formula; system; theory; remark; result
carbon substituting for oxygen together with added hydrogen near the amorphous SiO₂/amorphous InGaZnO₄ interface; 1.7 Å into the amorphous InGaZnO4 from interface 1; HISS; "one site in one model; includes a wider rearrangement of the stack; an unsure charge correction; its depth differs with its charge; the passivant doesn't stay bonded at the defect; a nearby site is lower; a lower state of another sort isn't counted; not checked against measurements"; "E_b(H) at E_F = E_V of a-InGaZnO₄ (vs. free H atom, E_b > 0 means bound) 6.06 eV; binding energy E_b referenced to an isolated H atom, positive for a bound state, for the Fermi level at the middle of the amorphous InGaZnO₄ band gap 4.28 eV"
Al on Si's site with added H near the interface of nitrided SiO2 on the polar faces of 4H-SiC; 5.8 Å into the 4H-SiC from interface 1, the Si face, (0001), of 4H-SiC against nitrided SiO2; r2SCAN; "one site in one model; not checked against measurements"; "energy required to remove the H atom to a free neutral atom at fixed defect charge 0 2.11 eV; energy required to remove the H atom to a free neutral atom at fixed defect charge -1 -0.56 eV; binding energy with respect to free atomic hydrogen (positive when bound) for E_F at the valence band edge of 4H-SiC 2.11 eV; energy cost of removing the bound H as a free atom with E_F at mid-gap of 4H-SiC 1.13 eV; energy released on binding a free H atom with the Fermi level at the bottom of the 4H-SiC conduction band 0.59 eV"
•In≡P2O dangling bond with an added H, near the Al₂O₃/InP(001) interface with In termination; 0.3 Å into the InP from interface 2, the lower cation-terminated (001) face of InP against Al2O3; HSE06; "one site in one model; a lower structure may be missing; a form with H as a separate proton is probably lower; not checked against measurements"; energy required to remove the H atom to a free neutral atom at fixed defect charge 0 2.66 eV
two-Si-coordinated N dangling bond with extra H near the interface of Si₃N₄ and the polar faces of GaN; 4.6 Å into the amorphous Si3N4 from interface 2, the N face, (000-1), of GaN against Si3N4; HSE06; "one site in one model; a lower structure may be missing; not checked against measurements"; "energy released on binding a free H atom with the Fermi level in the middle of the GaN band gap 4.47 eV; binding energy relative to an isolated H atom with the Fermi level at the conduction band minimum of GaN (positive = bound) 2.86 eV"
Si on Ga's site with added H near the interface of Al2O3 on GaN(0001); 0.9 Å into the GaN from interface 1, the Ga face, (0001), of GaN against Al2O3; r2SCAN; "one site in one model; the passivant doesn't stay bonded at the defect; not checked against measurements"; "energy required to remove the H atom to a free neutral atom at fixed defect charge +1 -0.13 eV; binding energy of H in the p-type limit (E_F at the GaN VBM, free-atom reference, positive if bound) 3.38 eV; energy released on binding a free H atom with the Fermi level in the middle of the GaN band gap 2.20 eV"
a regular Si-Si bond with added H near the interface of SiO2 on Si0.5Ge0.5(001) strained to Si; 1.6 Å into the Si0.5Ge0.5 from interface 1; HISS; "one site in one model; its depth differs with its charge; not checked against measurements"; "energy required to remove the H atom to a free neutral atom at fixed defect charge 0 0.93 eV; binding energy relative to an isolated H atom with the Fermi level at the conduction band minimum of Si₀.₅Ge₀.₅ (positive = bound) 1.33 eV"
oxygen vacancy with incorporated hydrogen near the interface between amorphous La₂O₃ and the amorphous SiO₂ beneath it; 1.6 Å into the amorphous SiO2 from interface 1; HSE06; "one site in one model; not checked against measurements"; "energy required to remove the H atom to a free neutral atom at fixed defect charge 0 1.21 eV; E_bind of H (isolated-atom reference, positive = stable against loss of the atom), E_F at the amorphous La₂O₃ CBM 3.12 eV"
near-interface V_O–H defect in the m-HfO₂(001)/a-SiO₂ stack; 0.5 Å into the monoclinic HfO2 from interface 2; r2SCAN; "one site in one model; includes a wider rearrangement of the stack; the passivant doesn't stay bonded at the defect; its depth differs with its charge; not checked against measurements"; "energy required to remove the H atom to a free neutral atom at fixed defect charge +2 2.22 eV; binding energy (positive if bound) relative to a free H atom (Fermi level at the VBM of monoclinic HfO2) 4.63 eV"
O vacancy with added H near the HfO₂/Ge(001) interface; 0.4 Å into the amorphous HfO2 from interface 1, the upper (001) face of Ge against HfO2; HSE06; "one site in one model; includes a wider rearrangement of the stack; not checked against measurements"; "energy required to remove the H atom to a free neutral atom at fixed defect charge 0 2.10 eV; H binding energy with respect to the isolated atom, Fermi energy at the valence-band edge of Ge (positive if binding is favourable) 4.02 eV"
nitrogen substituting for oxygen together with added hydrogen near the amorphous Al₂O₃/amorphous InGaZnO₄ interface; 0.2 Å into the amorphous InGaZnO4 from interface 1; r2SCAN; "one site in one model; includes a wider rearrangement of the stack; not checked against measurements"; energy required to remove the H atom to a free neutral atom at fixed defect charge +2 3.15 eV
an N vacancy with added H near the interface of HfO2 on GaN(0001); 1.5 Å into the GaN from interface 1, the Ga face, (0001), of GaN against HfO2; r2SCAN; "one site in one model; the defect moves or rebonds away from this site; includes a wider rearrangement of the stack; not checked against measurements"; energy required to remove the H atom to a free neutral atom at fixed defect charge +1 0.57 eV
Au on Si's site with added H near the interface of Si4O5N2 on Si(001); 3.4 Å into the Si from interface 1; HISS; "one site in one model; not checked against measurements"; energy gained on binding a free hydrogen atom when the Fermi level lies at the conduction band minimum of silicon 2.39 eV
N on O's site with added H near the interface of amorphous Al2O3 on amorphous In3GaZn2O8; 0.1 Å into the amorphous In3GaZn2O8 from interface 1; r2SCAN; "one site in one model; includes a wider rearrangement of the stack; its depth differs with its charge; not checked against measurements"; energy required to remove the H atom to a free neutral atom at fixed defect charge +2 3.58 eV
V_O–H pair near the amorphous Al₂O₃/1L MoS₂ heterointerface; 1.5 Å into the amorphous Al2O3 from interface 1; HISS; "one site in one model; includes a wider rearrangement of the stack; a lower structure may be missing; the passivant doesn't stay bonded at the defect; an unsure charge correction; its depth differs with its charge; not checked against measurements"; "E_bind (free H atom reference, >0 = bound), E_F = E_VBM of single-layer MoS₂ 4.35 eV; binding energy relative to a free H atom, positive if bound, Fermi level at the gap center of 1L MoS₂ 3.28 eV"
As vacancy plus H close to the interface between Al₂O₃ and the cation-terminated (001) face of In₀.₅Ga₀.₅As; 2.0 Å into the In0.5Ga0.5As from interface 1, the upper cation-terminated (001) face of In0.5Ga0.5As against Al2O3; HSE06; "one site in one model; includes a wider rearrangement of the stack; the passivant doesn't stay bonded at the defect; not checked against measurements"; "energy required to remove the H atom to a free neutral atom at fixed defect charge -1 1.22 eV; energy required to remove the H atom to a free neutral atom at fixed defect charge -2 2.49 eV"
P on Si's site with added H near the interface of SiO2 on Si(001) (model 3); 7.7 Å into the Si from interface 1; HSE06; "one site in one model; the passivant doesn't stay bonded at the defect; its depth differs with its charge; not checked against measurements"; H binding energy with respect to the isolated atom, Fermi energy at the valence-band edge of Si (positive if binding is favourable) 1.08 eV
a regular Ge-Ge bond with added H near the interface of nitrided GeO2 on Ge(001); 1.1 Å into the Ge from interface 2; r2SCAN; "one site in one model; its rebonding leaves an atom further out short of a bond; the passivant doesn't stay bonded at the defect; not checked against measurements"; energy required to remove the H atom to a free neutral atom at fixed defect charge +1 3.70 eV
near-interface O dangling-bond defect (O bonded to two Hf) with additional H in a-HfO₂/monolayer MoS₂; 1.2 Å into the amorphous HfO2 from interface 2; HISS; "one site in one model; a lower structure may be missing; not checked against measurements"; "energy required to remove the H atom to a free neutral atom at fixed defect charge 0 5.23 eV; binding energy relative to a free H atom, positive if bound, Fermi level at the gap center of 1L MoS₂ 4.43 eV; E_b relative to an isolated H atom (positive if bound), E_F at the conduction-band minimum of monolayer MoS₂ 3.36 eV"
oxygen vacancy with incorporated hydrogen near the interface between amorphous Al₂O₃ and the amorphous SiO₂ beneath it; 2.1 Å into the amorphous Al2O3 from interface 1; HISS; "one site in one model; not checked against measurements"; "energy required to remove the H atom to a free neutral atom at fixed defect charge +1 3.83 eV; energy required to remove the H atom to a free neutral atom at fixed defect charge 0 2.33 eV"
Ti on Ga's site with added H near the interface of amorphous HfO2 on amorphous InGaZnO4; 2.9 Å into the amorphous InGaZnO4 from interface 1; HSE06; "one site in one model; not checked against measurements"; "E_b(H) at E_F = E_V of a-InGaZnO₄ (vs. free H atom, E_b > 0 means bound) 5.21 eV; binding energy E_b referenced to an isolated H atom, positive for a bound state, for the Fermi level at the middle of the amorphous InGaZnO₄ band gap 3.90 eV; E_bind of H (isolated-atom reference, positive = stable against loss of the atom), E_F at the amorphous InGaZnO₄ CBM 2.58 eV"
H-decorated V_N near the interface between SiO₂ and the polar GaN surfaces; 1.3 Å into the GaN from interface 1, the Ga face, (0001), of GaN against SiO2; HISS; "one site in one model; the defect moves or rebonds away from this site; includes a wider rearrangement of the stack; an unsure charge correction; the passivant doesn't stay bonded at the defect; its depth differs with its charge; not checked against measurements"; binding energy of H in the p-type limit (E_F at the GaN VBM, free-atom reference, positive if bound) 3.58 eV
O-vacancy–H complex near the interface of Hf₀.₅Zr₀.₅O₂ on SiO₂ on Si(001); 0.1 Å into the amorphous SiO2 from interface 2, the first interface of SiO2 with Hf0.5Zr0.5O2; HSE06; "one site in one model; not checked against measurements"; "energy required to remove the H atom to a free neutral atom at fixed defect charge +1 3.60 eV; H binding energy with respect to the isolated atom, Fermi energy at the valence-band edge of Si (positive if binding is favourable) 2.62 eV; energy gained on binding a free hydrogen atom when the Fermi level lies at silicon mid-gap 3.18 eV; energy gained on binding a free hydrogen atom when the Fermi level lies at the conduction band minimum of silicon 3.49 eV"
an O dangling bond (backed by one Hf) with added H near the interface of amorphous HfO2 on monolayer WS2; 2.0 Å into the amorphous HfO2 from interface 1; HISS; "one site in one model; a lower structure may be missing; not checked against measurements"; "energy required to remove the H atom to a free neutral atom at fixed defect charge 0 5.32 eV; E_bind (free H atom reference, >0 = bound), E_F = E_VBM of single-layer WS₂ 4.78 eV; binding energy relative to a free H atom, positive if bound, Fermi level at the gap center of 1L WS₂ 4.79 eV; E_b relative to an isolated H atom (positive if bound), E_F at the conduction-band minimum of monolayer WS₂ 3.72 eV"